1. Ti3PtN (space group R-3c, rhombohedral), (11-20) facet: r2SCAN work function Φ 2.82 eV